LDA run on Pt4Ni3Sn intermetallic (I4/mmm), ferromagnetically ordered finished: density of states within about 0.4 eV of the Fermi level = 1.253 states/eV per atom, spin polarisation near the Fermi level = -26.24 %, largest spin moment on one atom = 0.518 μB
HSE12s run on MnFe8Pt3Pd4 intermetallic (P4mm), in the unit cell of MnFe8Co3Pd4 (remark: doubtful: it relaxed to a cell whose proportions differ from the given one's by over 8%) finished: density of states within about 0.4 eV of the Fermi level = 0.519 states/eV per atom, spin polarisation near the Fermi level = -53.05 %, largest spin moment on one atom = 4.120 μB
r²SCAN run on NbVNi4 (Pmmn) finished: density of states within about 0.4 eV of the Fermi level = 0.796 states/eV per atom
GFN1-xTB (tight binding) run on tungsten platinum gallium sulfide W4PtGaS8 (F-43m) (remark: doubtful: the average over energy may be far from the value at the Fermi level itself, and can even change the other way) finished: density of states within about 0.4 eV of the Fermi level = 0.460 states/eV per atom